TiSi2C3 (P3m1), +1% biaxial strain in the (10-10) plane, other dimensions held / RS-DDH / theoretical E_g (direct): 1.786 eV
intermetallic Zr2Zn (I4/mmm) / DFT (LDA) / density of states within about 0.2 eV of the Fermi energy: 1.086 states/eV per atom / average Fermi velocity: 3.461 10⁵ m/s
ZnMgCa2Cs4As4 (I-42m) / DFT (r2SCAN) / conduction-band effective mass: 0.20 mₑ
vanadium niobium oxide (VNbO5) (P4/nmm) / BEEF-vdW (remark: doubtful) / conduction-band effective mass: 1.63 mₑ
hcp Ru (P63/mmc), +2% uniaxial strain along [1-100], other dimensions held / MS-PBEl / density of states within about 0.2 eV of the Fermi energy: 0.781 states/eV per atom / average Fermi velocity: 6.567 10⁵ m/s / E_strain: 9.734 meV atom⁻¹ / stress along the uniaxial loading direction (positive for tension): 11.74 GPa
magnesium vanadium iodide (MgV2I6) (C2/m) / DFT (r2SCAN) (remark: doubtful: it includes the strain energy of another functional's geometry) / ΔE_f: -1.14 eV per atom
PbAs2Te4 (R-3m) / DFT (r2SCAN) / hole effective mass m_h* harmonically averaged over directions: 0.197 mₑ
intermetallic Ti6Nb2VZn3 (Cmmm) / SevenNet-l3i5 (machine-learned potential) / ΔE_f: -0.12 eV per atom
Ga2AlBSb4 (P3m1), -2% biaxial strain in the (0001) plane / OFR2 / density of states within about 0.2 eV of the Fermi energy: 0.043 states/eV per atom / E_strain: 9.243 meV atom⁻¹ / mean in-plane stress σ_∥ (positive = tensile): -2.982 GPa
cobalt aluminum silicide (CoAlSi) (P2_1/m), at 3 GPa / hybrid DFT (HSE06) / wavenumber of the lowest-lying optical phonon at the Brillouin zone centre (negative if imaginary): 188.6 cm⁻¹
InBi2Te3SeCl (Cm) / DFT (r2SCAN) (remark: doubtful: the cell and its end members may not have kept one structure) / E_mix (ref. Bi2InSe4Cl and Bi2InTe4Cl, both C2/m): 2.490 meV atom⁻¹
Cd2SSe (I41/amd) / DFT (LDA) / density of states within about 0.2 eV of the Fermi energy: 0.262 states/eV per atom
intermetallic ZrPd3Au2 (Cmmm), +2% biaxial strain in the (001) plane / DFT (r2SCAN) / density of states within about 0.2 eV of the Fermi energy: 0.315 states/eV per atom / E_strain: 7.606 meV atom⁻¹ / mean in-plane stress σ_∥ (positive = tensile): 3.537 GPa
calcium strontium arsenide (CaSr2As2) (P-3m1) / HSEsol / theoretical E_g (direct): 1.141 eV
cadmium mercury sulfide (Cd2HgS3) (P3m1) / DFT (r2SCAN) / wavenumber of the lowest-lying optical phonon at the Brillouin zone centre (negative if imaginary): 25.53 cm⁻¹ / mean phonon thermal conductivity κ_ph at a temperature of 300 K: 2.251 W/(m·K) / lattice thermal conductivity perpendicular to the c axis at 300 K: 2.614 W/(m·K) / κ_L along the c axis at 300 K: 1.525 W/(m·K) / mean κ_lat of the monoisotopic crystal at T = 300 K: 2.290 W/(m·K)
intermetallic Nb2PtPd (P4/mmm) / DFT (r2SCAN) / ρ_calc: 12.55 g cm⁻³ / mean distance to the closest neighbouring atom: 2.806 Å / length of lattice vector a: 3.968 Å / c: 4.097 Å / average Pd-site bond length (12 nearest neighbors): 2.836 Å
GaBNP (Pmc2_1) / DFT-PBEsol / mean atomic volume: 11.7 Å^3/atom
Al7P2As2Sb3 (I-4m2) / SCAN+rVV10 / theoretical band gap: 1.09 eV
Ba2LiAuAs2 (P-6m2), +1% biaxial strain in the (10-10) plane / hybrid DFT (HSE06) / mean atomic volume: 27.7 Å^3/atom
Ge6SiC (R3m), -1% uniaxial strain along [0001] / DFT (LDA) / density of states within about 0.2 eV of the Fermi energy: 0.062 states/eV per atom / E_strain: 1.166 meV atom⁻¹ / stress along the uniaxial loading direction (positive for tension): -1.985 GPa
AlGa2B2Sb5 (R3m) / DFT-PBEsol / elastic modulus C44: 33.29 GPa / ν_VRH: 0.257 / Vickers hardness H_V from an empirical formula: 5.596 GPa / longitudinal sound speed in the polycrystalline material: 4.550 km/s / shear sound speed (polycrystalline): 2.603 km/s / θ_D^el: 297.7 K
Cs2SrOsO6 (Fm-3m), on the lattice of Rb2SrOsO6 / r²SCAN+D3(BJ) / wavenumber of the lowest-lying optical phonon at the Brillouin zone centre (negative if imaginary): 96.99 cm⁻¹ / direction-averaged optical dielectric constant: 4.298 / n_avg (long-wavelength limit, mean over directions): 2.073 / linear birefringence (e-ray index minus o-ray index): 0.000
magnesium zinc selenide (MgZn2Se3) (Imm2) / r²SCAN+D3(BJ)-ATM / mean atomic volume: 23.6 Å^3/atom
zircon-type TiSiO4 / PET-MAD-S 1.6+D3(BJ) (machine-learned potential) / mean atomic volume: 9.6 Å^3/atom